Formula & Symmetry & System & Functional & Remark & Result \\
\hline
wurtzite AlN & P63mc & Sb on Al's site, neutral, averaged over directions & r2SCAN + T-matrix and Boltzmann transport & this method missed its lab check & threshold defect concentration (lowering the lattice thermal conductivity at 300 K by 10%) 1.6e+18 cm⁻³; threshold defect concentration (lowering the lattice thermal conductivity at 300 K by 50%) 3.1e+19 cm⁻³ \\
NH2 adsorbed on Mo(110) precovered with 2.3 (Cp) per nm² & - & 1.75 nm² cell & RPBE//rev-vdW-DF2 & the same calculation in rev-vdW-DF2 missed its lab check on clean surfaces & formation energy (against NH3(g) and H2(g)) -0.45 eV \\
a free-standing (010) film of 8 cation layers cut from antipolar orthorhombic (Pbca) Hf0.5Zr0.5O2 & - & indexed on a 10.0 × 5.2 × 5.1 Å cell, Hf and Zr in alternate planes, bare & r2SCAN+rVV10 & not checked against measurements & surface energy (mean of both faces) 2.09 J/m²; energy relative to the bulk monoclinic (P21/c) phase 435.3 meV per cation; energy of the crystal that it was cut from relative to the bulk monoclinic (P21/c) phase 21.6 meV per cation; magnitude of the difference between its faces' vacuum levels 0.98 eV \\
gallium monoarsenide & F-43m & substitutional N solute on the As site at a coherent (111) twin boundary, rotational twin, defect charge q = 0 & r2SCAN (VASP) & not checked against measurements & segregation energy (on the site nearest the fault plane, negative if bound) 0.015 eV; segregation energy (on the lowest site near the fault, negative if bound) 0.005 eV; change in the fault energy per 1% of sites (of the As sites, estimated for a dilute random solution) -0.4 mJ/m² \\
amorphous In-Ga-Zn-O (In:Ga:Zn = 4:2:3) & - & O atom (bonded to 2 In and 1 Zn; 3.24 Å from the defect) at an O vacancy (charge 0; the missing O was bonded to 1 In, 1 Ga and 1 Zn; nearest metals Ga at 1.6 Å, Zn at 1.7 Å, In at 2.3 Å, In at 3.0 Å and Zn at 3.1 Å) & r2SCAN & not checked against measurements; a learned potential made the glass; with the core hole its sign may differ & initial-state O 1s binding-energy shift (relative to its element's mean in the defect-free film) 0.11 eV; initial-state O 1s binding-energy shift (relative to the same atom without the defect) 0.20 eV \\
the reaction CH3C(CH2)N* → CH2C(CH2)N* + H* on Al-terminated θ-CuAl2(001) & - & - & RPBE//rev-vdW-DF2 & not checked against measurements; the surface itself rearranges & reaction energy (each species adsorbed separately) -0.09 eV \\
adsorbed Al(CH$_{3}$CH(CH$_{2}$)CH$_{3}$)3Cl on the Al–Rh-terminated (110) surface of RhAl & - & - & rev-vdW-DF2 & this method missed its lab check & formation energy (against Al(s), CH4(g), HCl(g) and H2(g)) 5.18 eV \\
clean Cu(111) & - & Si atom (bonded to 2 Cl, and to 3 Cu of the surface) of intact adsorbed SiCl2, at a coverage of 1.14/nm² & RPBE ΔSCF on r2SCAN+rVV10 geometries & its lab check passed, but had no case like this; at best metastable, as a reacted form is lower & core-level Si 2p3/2 binding energy (from the Fermi level, calibrated to one measured line) 100.40 eV \\
zirconium atom replacing molybdenum next to a missing selenium atom in a free-standing 2H-MoSe$_{2}$ monolayer & - & - & rev-vdW-DF2 & a lower bound, as the guest's own compounds aren't counted; not checked against measurements & formation energy when neutral (Mo-rich, with Zr from hcp Zr) 0.99 eV; formation energy when neutral (Se-rich, with Zr from hcp Zr) 0.07 eV \\
gas-phase fragmentation of the Ru(OH)⁻ anion to Ru⁻ + OH & - & - & ωB97M-V//ωB97X-D3(BJ) & not checked against measurements; unsure, as CCSD(T) disagrees; a ground state's spin is unsure; an atom's spin-orbit lowering may be too small & dissociation energy at 0 K 3.34 eV \\
clean Ru(0001) & - & p-toluidine adsorbed, cell footprint 1.01 nm² & r2SCAN+rVV10 & - & shortest distance from the molecule's C to the surface's Ru 2.15 Å; shortest distance from the molecule's N to the surface's Ru 2.22 Å; elongation of the molecule's most stretched C-C bond on adsorption 5 %; net Bader charge of the adsorbed molecule -0.34 e \\
amorphous Al$_{2}$O$_{3}$ with 7.2 OH/nm² & - & reaction O-H* + MoO2Cl2 → O-MoO2Cl* + HCl at a full inhibitor layer of hexamethyldisilazane (bound by SiMe3(NHSiMe3) + H* → SiC3H9* + SiC3H11N; 2.7 per nm²), supercell area 1.11 nm², p$_{gas}$ = 10 Pa & transition-state theory on ωB97M-V//r2SCAN+rVV10 & not checked against measurements; from a constrained structure, not a true saddle; one patch of a glass that a learned potential made; the products lie above the transition state; the slab has a lower form; with estimated vibrations & Arrhenius activation energy of the reaction from the adsorbed state (400 °C) 0.64 eV; log10 of the rate constant of the reaction from the adsorbed state in s⁻¹ (400 °C) 8.4; log10 of the reaction probability per collision (400 °C) -5.3 \\